Computed values

formula  system  functional  remark  result
(101) surface of α-cristobalite SiO2 with Si-CH3 groups at a coverage of 4.9 nm⁻²  C atom (in C4F6; bonded to F and 2 C, and to Si of the surface) of reacted hexafluorobutadiene (turned into C5H3F6 (with CH3 from the slab, on Si)), areal coverage of 0.61 per square nanometer  HSE06 ΔSCF on r²SCAN+rVV10 geometries  not checked against measurements; other products may be lower  core-level C 1s binding-energy shift (relative to C bonded to 2 C and F in gaseous C4F6) -1.81 eV
Mo(110), with half a layer of O in threefold hollows (2×1)  C atom (bonded to 3 H and O) of intact adsorbed SiMe3(OMe), coverage 0.89 per nm²  r²SCAN ΔSCF on r²SCAN+rVV10 geometries  not checked against measurements; at best metastable, as a reacted form is lower  core-level C 1s binding-energy shift (relative to C bonded to 3 H and O in gaseous SiMe3(OMe), after adding the adsorbate-free surface's work function) -0.86 eV; initial-state part of the C 1s shift (relative to C bonded to 3 H and O in gaseous SiMe3(OMe), after adding the adsorbate-free surface's work function) 1.66 eV; final-state (screening) part of the C 1s shift (relative to C bonded to 3 H and O in gaseous SiMe3(OMe), after adding the adsorbate-free surface's work function) -2.52 eV
amorphous Al2O3 with a surface fluorine density of 7.2 nm⁻²  C atom (bonded to H and 3 F) of intact adsorbed CHF3, areal coverage of 0.90 per square nanometer  PBEsol ΔSCF on r²SCAN+rVV10 geometries  not checked against measurements; one small patch, and a learned potential made the glass; the surface is metastable, as it has a lower form; less sure, as electrons probably drifted into a level that the hole pulls down  C 1s XPS chemical shift with respect to C bound to H and 3 F in gas-phase CHF3 0.12 eV
ZnO(0001) (wurtzite, hydroxylated, 5.6 bridging OH/nm²)  C atom (in C2H3O2; bonded to 2 O and C) of reacted acetic acid (split into C2H3O2 (on Zn) and H (on O)), areal coverage of 0.92 per square nanometer  r²SCAN ΔSCF on r²SCAN+rVV10 geometries  not checked against measurements; the slab has an unscreened polarization field; other products may be lower; less sure, as electrons probably drifted into a level that the hole pulls down  C 1s core-electron binding energy shift (ΔCEBE) relative to C bound to 2 O and C in an isolated AcOH molecule -3.41 eV; final-state contribution to the C 1s core-level shift relative to C bonded to 2 O and C in gas-phase AcOH -2.11 eV
Si(100)-p(2×2) (clean, buckled dimers)  C atom (bonded to 3 H and C) of intact adsorbed BuSH, areal coverage of 0.85 per square nanometer  HSE06 ΔSCF on r²SCAN+rVV10 geometries  not checked against measurements  core-level C 1s binding-energy shift (relative to C bonded to 3 H and C in gaseous BuSH) -0.87 eV
uncovered (0001) face of ruthenium  C atom (bonded to O and 2 C, and to Ru of the surface; one of 2 alike) of intact adsorbed acetylacetone (enol), areal coverage of 0.99 per square nanometer  RPBE ΔSCF on r²SCAN+rVV10 geometries  not checked against measurements  core-level C 1s binding-energy shift (relative to C bonded to O and 2 C in gaseous Hacac, 1.31, 1.38 and 1.49 Å from its heavy neighbours, after adding the adsorbate-free surface's work function) -1.83 eV
Si0.5Ge0.5(100)-p(2×2) (clean, asymmetric-dimer model)  C atom (in C4H10Al; bonded to 2 H, C and Al; one of 2 alike) of reacted AlEt3 (split into C4H10Al (on Ge) and C2H5 (on Si)), areal coverage of 0.82 per square nanometer  PBEsol ΔSCF on r²SCAN+rVV10 geometries  not checked against measurements; one random arrangement of the alloy; other products may be lower  C 1s BE shift from C bound to 2 H, C and Al in gas-phase TEAl -0.92 eV
bare (-111) surface of monoclinic HfO2  C atom (bonded to 2 H, C and Al, and to Hf of the surface) of intact adsorbed AlEt3, areal coverage of 0.76 per square nanometer  r²SCAN ΔSCF on r²SCAN+rVV10 geometries  not checked against measurements  C 1s BE shift from C bound to 2 H, C and Al in gas-phase TEAl -0.61 eV; initial-state part of the C 1s shift (relative to C bonded to 2 H, C and Al in gaseous AlEt3) 0.73 eV; final-state (screening) part of the C 1s shift (relative to C bonded to 2 H, C and Al in gaseous AlEt3) -1.34 eV